Relaxed structures from a DFT study of WS2 (P63/mmc); 2H polytype, in shear on (10-10) along [-12-10]

They can include metastable forms, forms that only their symmetry keeps from distorting, and reference structures, such as a clean host or a free molecule. Many lattices were held, and may come from another functional.

The crystal (WS2), relaxed in r2SCAN+rVV10 with its shear strain held at 1.4% and its other strains free:
{"group": "P2_1/m", "cell": {"a": 3.152, "b": 12.481, "c": 3.17, "beta": 119.39}, "sites": [["S", "4f", 0.3332, 0.1249, 0.6687], ["W", "2e", 0.3334, 0.75, 0.6658]]}

The crystal (WS2), relaxed in r2SCAN+rVV10 with its shear strain held at 3.5% and its other strains free:
{"group": "P2_1/m", "cell": {"a": 3.126, "b": 12.477, "c": 3.17, "beta": 118.44}, "sites": [["S", "4f", 0.3324, 0.1249, 0.6718], ["W", "2e", 0.3337, 0.75, 0.6646]]}

The crystal (WS2), relaxed in r2SCAN+rVV10 with its shear strain held at 7% and its other strains free:
{"group": "P2_1/m", "cell": {"a": 3.091, "b": 12.46, "c": 3.167, "beta": 116.76}, "sites": [["S", "4f", 0.3304, 0.125, 0.6769], ["W", "2e", 0.3343, 0.75, 0.6622]]}

The crystal (WS2), relaxed in r2SCAN+rVV10 with its shear strain held at 10.5% and its other strains free:
{"group": "P2_1/m", "cell": {"a": 3.063, "b": 12.433, "c": 3.163, "beta": 114.97}, "sites": [["S", "4f", 0.3258, 0.1251, 0.1812], ["W", "2e", 0.3365, 0.75, 0.1606]]}

The crystal (WS2), relaxed in r2SCAN+rVV10 with its shear strain held at 14% and its other strains free:
{"group": "P2_1/m", "cell": {"a": 3.044, "b": 12.391, "c": 3.157, "beta": 113.1}, "sites": [["S", "4f", 0.1818, 0.6252, 0.8151], ["W", "2e", 0.1594, 0.25, 0.8404]]}

The crystal (WS2), relaxed in r2SCAN+rVV10 with its shear strain held at 17.5% and its other strains free:
{"group": "P2_1/m", "cell": {"a": 3.031, "b": 12.343, "c": 3.148, "beta": 111.14}, "sites": [["S", "4f", 0.3088, 0.1253, 0.6943], ["W", "2e", 0.3457, 0.75, 0.6534]]}

The crystal (WS2), relaxed in r2SCAN+rVV10 with its shear strain held at 24.5% and its other strains free:
{"group": "P2_1/m", "cell": {"a": 3.023, "b": 12.188, "c": 3.122, "beta": 107.09}, "sites": [["S", "4f", 0.2731, 0.1255, 0.2259], ["W", "2e", 0.3703, 0.75, 0.1306]]}

The crystal (WS2), relaxed in r2SCAN+rVV10 with its shear strain held at 28% and its other strains free:
{"group": "P2_1/m", "cell": {"a": 3.023, "b": 12.053, "c": 3.105, "beta": 105.03}, "sites": [["S", "4f", 0.2387, 0.1251, 0.7567], ["W", "2e", 0.3977, 0.75, 0.6058]]}

The crystal (WS2), relaxed in r2SCAN+rVV10 with its shear strain held at 21% and its other strains free:
{"group": "P2_1/m", "cell": {"a": 3.026, "b": 12.27, "c": 3.136, "beta": 109.13}, "sites": [["S", "4f", 0.2902, 0.1254, 0.2099], ["W", "2e", 0.359, 0.75, 0.1417]]}

The crystal (WS2), relaxed in rev-vdW-DF2 with its shear strain held at 1.4% and its other strains free:
{"group": "P2_1/m", "cell": {"a": 3.152, "b": 12.428, "c": 3.171, "beta": 119.39}, "sites": [["S", "4f", 0.3334, 0.1232, 0.6686], ["W", "2e", 0.3332, 0.75, 0.6661]]}

The crystal (WS2), relaxed in rev-vdW-DF2 with its shear strain held at 3.5% and its other strains free:
{"group": "P2_1/m", "cell": {"a": 3.127, "b": 12.422, "c": 3.17, "beta": 118.43}, "sites": [["S", "4f", 0.3327, 0.1232, 0.6719], ["W", "2e", 0.3334, 0.75, 0.6648]]}

The crystal (WS2), relaxed in rev-vdW-DF2 with its shear strain held at 7% and its other strains free:
{"group": "P2_1/m", "cell": {"a": 3.092, "b": 12.404, "c": 3.167, "beta": 116.74}, "sites": [["S", "4f", 0.3285, 0.1232, 0.1771], ["W", "2e", 0.3361, 0.75, 0.1627]]}

The crystal (WS2), relaxed in rev-vdW-DF2 with its shear strain held at 10.5% and its other strains free:
{"group": "P2_1/m", "cell": {"a": 3.065, "b": 12.376, "c": 3.163, "beta": 114.95}, "sites": [["S", "4f", 0.3239, 0.1234, 0.6818], ["W", "2e", 0.338, 0.75, 0.6609]]}

The crystal (WS2), relaxed in rev-vdW-DF2 with its shear strain held at 14% and its other strains free:
{"group": "P2_1/m", "cell": {"a": 3.048, "b": 12.338, "c": 3.156, "beta": 113.06}, "sites": [["S", "4f", 0.3186, 0.1236, 0.1874], ["W", "2e", 0.3398, 0.75, 0.1582]]}

The crystal (WS2), relaxed in rev-vdW-DF2 with its shear strain held at 17.5% and its other strains free:
{"group": "P2_1/m", "cell": {"a": 3.037, "b": 12.284, "c": 3.147, "beta": 111.1}, "sites": [["S", "4f", 0.3098, 0.1238, 0.6953], ["W", "2e", 0.3441, 0.75, 0.6538]]}

The crystal (WS2), relaxed in rev-vdW-DF2 with its shear strain held at 24.5% and its other strains free:
{"group": "P2_1/m", "cell": {"a": 3.031, "b": 12.076, "c": 3.122, "beta": 107.04}, "sites": [["S", "4f", 0.2474, 0.1235, 0.2496], ["W", "2e", 0.3948, 0.75, 0.109]]}

The crystal (WS2), relaxed in rev-vdW-DF2 with its shear strain held at 21% and its other strains free:
{"group": "P2_1/m", "cell": {"a": 3.032, "b": 12.218, "c": 3.136, "beta": 109.09}, "sites": [["S", "4f", 0.292, 0.1239, 0.7088], ["W", "2e", 0.3565, 0.75, 0.6444]]}
